DFT results

[TM] Ag3PSe4 (Pmn21), Al substituting for P, 1 in 4: computed widest band gap in the vicinity of the Fermi level = 0.769 eV, computed ε(lowest unoccupied) − ε(highest occupied) = 0.000 eV
[HSE06] (010)-oriented Hg2Cd3S4Te surface (No. 44), 8.5 Å film: average nearest-neighbor distance = 2.523 Å, distance between the top and bottom atomic planes of the slab = 7.537 Å, min. internuclear distance = 2.471 Å
[r2SCAN] Ga4Au2YCa (No. 38), neutral Au antisite on the Ca site, 32-atom cell, from the pure elements: formation energy = 2.59 eV
[PET-OMat-S (machine-learned potential)] Ni3Cs2Te4 (No. 69): cell volume per atom = 32.6 A^3/atom
[PBEsol] W2InCuO8 (No. 3): computed widest band gap in the vicinity of the Fermi level = 0.671 eV, computed ε(lowest unoccupied) − ε(highest occupied) = 0.671 eV
[MACE-MPA-0+D3(BJ) (machine-learned potential)] SnZrS3Se (No. 8), neutral Zr vacancy, 36-atom cell, from the pure elements: formation energy = 6.63 eV
[r2SCAN] Sr2Zn4AlSn3 (C222), In substituting for Zn (site 2 of 3), 1 in 12: D(E) averaged from about 0.4 eV below to about 0.4 eV above E_F = 0.222 states/eV per atom
[HSE06+D3(BJ)] Ga4Ge4TeS3 (Pm): computed band-gap energy = 0.90 eV